Formula; Symmetry; System; Method; Remark; Result
gaseous HfCl(NMe2); -; name: chloro(dimethylamido)hafnium; G0W0@ωB97X-D3(BJ)//ωB97X-D3(BJ); "not checked against measurements; the spin-orbit correction may lower a closed shell slightly too much"; "electron binding energy of occupied level 1, numbered downward from the highest with degenerate levels taken together 6.7 eV; electron binding energy of occupied level 2, numbered downward from the highest with degenerate levels taken together 9.3 eV; electron binding energy of occupied level 3, numbered downward from the highest with degenerate levels taken together 11.4 eV; electron binding energy of occupied level 4, numbered downward from the highest with degenerate levels taken together 11.7 eV; electron binding energy of occupied level 5, numbered downward from the highest with degenerate levels taken together 12.1 eV; electron binding energy of occupied level 6, numbered downward from the highest with degenerate levels taken together 12.7 eV"
fluorite CeO2; -; potassium interstitial defect (K_i); r²SCAN with HSE06 band edges + a polaron self-interaction correction; a lower state may be missing; "ZPL (h⁺ capture at q = 0) 3.20 eV; dFC (hole capture, initial charge state 0) 0.45 eV; ⟨ħω⟩ (h⁺ capture, initial q = 0) 62 meV; lower limit on the Huang–Rhys factor for hole capture by a center of charge 0 7.2; classical hole capture barrier (q = 0) 4.24 eV; emission linewidth at 300 K for hole capture by the 0 charge state 0.43 eV"
initially bare Al(100), after adsorbing 9.4 Br per nm²; -; 1.27 nm² cell; r²SCAN+rVV10; a rebuilt layer, which a real surface needn't reach; no. of broken back bonds (whole cell) 27
Mo(110) with no preadsorbed species; -; band of the rock of CH3 bonded to two Mo and Pt (2 modes per cell) at the reacting site after the step Pt(MeCp)Me3 → Pt(MeCp)Me2* + Me*, 1.1 nm² cell; rev-vdW-DF2; "such values missed their lab check in r2SCAN+rVV10; other bonds also changed, which the equation doesn't show; the product may have lower forms"; harmonic freq. (intensity-weighted avg.) 716 cm-1
bare rutile SnO2(110); -; reaction Sn* + 4 iPrOH(g) → Sn vacancy holding 4 H + Sn(OiPr)4(g) at a top Sn atom (originally bonded to 5 O), 1.29 nm² cell; r²SCAN+rVV10; "this method missed its lab check on which materials etch; sensitive to the slab's thickness"; total reaction energy per atom removed -0.63 eV
F⁻-assisted H2O2 oxidation of the Si–H bond in SiH3-H in water; -; 3 further explicit waters, etchant at 1 mol/L, its parts already together, an alternative to the lowest path found, multistep oxidation; ωB97M-V/C-PCM//B3LYP-D4; this method missed its lab check; Gibbs energy of activation at 25 °C taken as the largest increase from the reactants or any preceding minimum 135.8 kJ mol⁻¹
GeSe in the amorphous state; -; reaction Ge-Ge + NH3 → Ge-NH2 + H-Ge of one molecule with one Ge-Ge bond, at one 2.5 Å bond picked for a low transition state and for a low product, with the attacked Ge bonded to 3 Se and 1 Ge, and the leaving Ge to 4 Ge at angles of 82°, 107° and 112° to the bond, with the molecule beside it, before it reacts; r²SCAN+rVV10; a learned potential made the glass; "distance d between the Ge at the site of attack and the leaving Ge 2.53 Å; internuclear distance r between the attacked germanium and the nitrogen of the attacking molecule 2.19 Å; distance between the attacking molecule's nitrogen and the transferring hydrogen 1.02 Å; distance between the leaving Ge and the transferred H 3.42 Å"
amorphous InGaZnO4 of low density (4.75 g/cm³); -; "O atom (bonded to 2 In and 1 Zn; 2.22 Å from the defect) at interstitial H (charge -1; as a hydroxyl; nearest metals In at 2.5 Å, Zn at 2.7 Å, Zn at 2.7 Å, In at 3.6 Å and Ga at 3.6 Å)"; r2SCAN; "not checked against measurements; a learned potential made the glass; metals trap two of the electrons, and in HSE06 such forms are almost never as stable as charge +1; without the cell's charged background, about 0.2 eV higher per unit of positive charge; with the core hole its sign may differ"; "O 1s XPS binding energy shift (initial-state approximation) referenced to the mean of all O sites in the defect-free film -0.41 eV; O 1s binding energy shift without final-state effects, relative to the same atom in the absence of the defect -0.13 eV"
gaseous InH3(C2H4); -; name: (ethylene)trihydridoindium; G0W0@ωB97X-D3(BJ)//ωB97X-D3(BJ); not checked against measurements; "electron binding energy of occupied level 8, numbered downward from the highest with degenerate levels taken together 23.9 eV; electron binding energy of occupied level 9, numbered downward from the highest with degenerate levels taken together 25.6 eV"
bare (0001)-oriented cobalt surface; -; ordered monolayer of the carboxylic acid C13H10O2 (R-COOH → RCOO* + ½ H2, R = biphenyl-4-yl), 3.81 molecules per nm², 2 per cell; rev-vdW-DF2; -; "mean count of surface attachment bonds 2 per molecule; average adsorbate–substrate bond length d(O–Co) 1.96 Å"
Ru(0001) with no preadsorbed species; -; band of the Mo-O stretch of O bonded to Mo and Ru (one mode per cell) at the reacting site after the step MoO2Cl* → MoO2* + Cl* (earlier: MoO2Cl2 dissociates at its bond to Cl), 1.0 nm² cell; rev-vdW-DF2; "such values missed their lab check in r2SCAN+rVV10; the product may have lower forms"; band position (harmonic approximation) 731 cm-1
polar orthorhombic (Pca21) Hf0.5Zr0.5O2 with Sc on 12.5% of the cation sites and W on 6.25% of the cation sites; -; stress-free, one quasi-random Hf13Zr13Sc4W2O64 cell, uniform polarization reversal with the polar and spacer layers swapping roles; PBEsol; not checked against measurements; "ΔE(reversed − initial), same dopant site occupancy -0.8 meV per formula unit; half the switched polarization along c 49.7 μC/cm2"
zinc-blende GaAs; F-43m; Ga on As's site next to interstitial H, charge 0, spin 1/2, about Cs symmetry, nucleus: Ga with 1 H at 1.69 Å and 3 Ga at 2.37 to 2.57 Å, part of the defect and with the most spin; HSE06; the isotropic part lacks core polarization; "gallium-69 contact hyperfine constant -60.5 MHz; axial hyperfine coupling constant b of ⁶⁹Ga (with A∥ = a + 2b) 78.2 MHz"
the gas-phase ligand exchange ReF6 + AlH3 → ReHF5 + AlH2F; -; -; r²SCAN-D4//ωB97X-D3(BJ); "not checked against measurements; strong spin-orbit coupling is left out"; enthalpy change from reactants to products at 298 K -85.8 kJ mol⁻¹
zinc blende GeSi; F-43m, #216; nitrogen interstitial defect (N_i), ordered model, charge +1, no free-carrier scattering; PBEsol (partly with r²SCAN force constants) + T-matrix and Boltzmann transport; "the same calculation in r2SCAN missed its lab check on dopants that give free carriers; rough, as its electronic state depends on the k-points; the real, disordered material conducts heat much less well; rough, as an atom is too loosely held to be harmonic; the force constants are rough"; "phononic thermal conductivity at 300 K with 1 × 10¹⁷ defects per cubic centimeter 108 W/m-K; lattice thermal conductivity (LTC) with 1 × 10^18 defects/cm^3 at T = 300 K 102 W/m-K; kL (300 K, defect conc. 1e19 cm⁻³) 77.9 W/m-K; lattice thermal conductivity (LTC) with 1 × 10^20 defects/cm^3 at T = 300 K 35.2 W/m-K; lattice thermal conductivity κL (300 K, 1e21 defects/cm³) 11.9 W/m-K"
4H-SiC; P6_3mc, #186; silicon–carbon complex (SiC–CSi), 4H polytype, charge 0, on the Si site with 4 C at 1.88 to 1.89 Å and the C site with 4 Si at 1.88 to 1.90 Å, atom: C with 3 C at 1.65 to 1.66 Å and 1 Si at 1.85 Å, part of the defect; PBEsol ΔSCF on r²SCAN geometries; such values missed their lab check; C 1s binding energy minus its site-averaged value in the defect-free lattice 2.21 eV
near-interfacial V_O defect with one N atom added, a-Al2O3 on a-InGa3Zn2O8; -; 5.2 Å into the amorphous Al2O3 from interface 1; r2SCAN; "one site in one model; a metastable level in HSE06; includes a wider rearrangement of the stack; the same calculation in HSE06 missed its lab check"; "(+4/+3) charge transition level above the a-InGa3Zn2O8 VBM 0.35 eV; (+3/+2) charge transition level above the a-InGa3Zn2O8 VBM 0.68 eV; (+2/+1) charge transition level above the a-InGa3Zn2O8 VBM 0.74 eV"
tungsten-doped rutile GeO2 (P42/mnm), 2.08% Ge-site substitution, 7.5×10²⁰ cm⁻³; -; periodic array of neutral dopants, at the undoped r2SCAN lattice, site symmetry mmm, no spin-orbit coupling; r2SCAN; "not checked against measurements; another form is close in energy, and other methods may prefer it; dopant states pin the Fermi level, so the carrier count is an estimate"; root-mean-square matrix element for electron scattering by dopants, multiplied by the cell volume, at wavevector transfer 0.62 Å⁻¹ and 1.07 eV from the band edge 28 eV Å³
macedonite (PbTiO3); -; arsenic on the oxygen site (AsO), on the 1b site with 1 Ti neighbours at a mean 1.76 Å; HSE06; "an unsure finite-size correction; the host's gap is unsure; not checked against measurements"; "E(5+/7+) - E_VBM 0.61 eV; E_CBM - E(5+/7+) 2.51 eV"
gaseous Ta(SiH3)F4; -; name: tetrafluoro(silyl)tantalum; G0W0@ωB97X-D3(BJ)//ωB97X-D3(BJ); not checked against measurements; "electron binding energy of occupied level 1, numbered downward from the highest with degenerate levels taken together 10.6 eV; electron binding energy of occupied level 2, numbered downward from the highest with degenerate levels taken together 13.0 eV; electron binding energy of occupied level 3, numbered downward from the highest with degenerate levels taken together 13.1 eV; electron binding energy of occupied level 4, numbered downward from the highest with degenerate levels taken together 15.0 eV; electron binding energy of occupied level 5, numbered downward from the highest with degenerate levels taken together 15.3 eV; electron binding energy of occupied level 6, numbered downward from the highest with degenerate levels taken together 15.5 eV"
tetragonal NbP; I4_1md, #109; free-standing 1.09 nm thick (112) film, 10 atomic layers, unlike faces with the top one Nb-terminated, with 3.4 H atoms/nm² adsorbed in an ordered layer on the top face; RPBE on rescaled r²SCAN geometries; functionals differ widely on its moments; "maximum atomic magnetic moment 0.07 μB; lowest signed atom-resolved magnetic moment (positive along the largest moment) 0.00 μB; summed site magnetic moments Σm_i per 21-atom cell 0.10 μB"
rhombohedral LaAlO3; R-3c; Cu on Al's site, net spin 0 μB at charge +2 and 1 μB at charge +1; r2SCAN; "the spin is unsure; one charge would lose its carrier to a band"; "generalized coordinate change ΔQ, charge states +2/+1 1.36 amu^½ Å; largest atom displacement on changing charge state, +2/+1 0.09 Å"
a-InGaZnO (In:Ga:Zn = 3:2:1); -; "O atom (bonded to 2 Ga and 1 Zn; 3.29 Å from the defect) at an O vacancy holding one H (charge +1; as H on metal; the missing O was bonded to 2 In, 1 Ga and 1 Zn; nearest metals Ga at 1.8 Å, Zn at 2.1 Å, In at 2.2 Å, In at 2.5 Å and In at 3.4 Å)"; r2SCAN; "such values missed their lab check; a learned potential made the glass"; "¹⁷O quadrupole coupling constant (C_Q) 5.56 MHz; asymmetry parameter of the nuclear quadrupole interaction 0.20"
Ga2O3 in the amorphous state; -; hydroxyl's O at interstitial H (charge +1); r²SCAN with a full core hole; "such values missed their lab check; a learned potential made the glass; some sites include a lasting rearrangement of the glass"; "mean O K-edge absorption onset over 31 sites (cross-section threshold 0.25 Mb, 1 eV broadening, calibrated to the measured ZnO peak) 534.15 eV; onset energy E_onset of the O K absorption edge at 0.25 Mb (smallest of 31 site values, 1 eV broadening, calibrated against the measured ZnO peak) 533.24 eV; highest site-resolved O K-edge NEXAFS onset (31 sites, threshold of 0.25 Mb, spectra broadened by 1 eV and calibrated to the experimental peak of ZnO) 534.66 eV; standard deviation (1σ) of the O K-edge absorption onset over 31 sites 0.33 eV; photon energy at which the O K-edge absorption cross-section rises to 0.25 Mb (mean of the 26 sites where the absorber is bonded to 2 Ga, 1 eV broadening, calibrated on the experimental ZnO peak) 534.12 eV; photon energy at which the O K-edge absorption cross-section rises to 0.25 Mb (mean of the 5 sites where the absorber is bonded to 3 Ga, 1 eV broadening, calibrated on the experimental ZnO peak) 534.33 eV"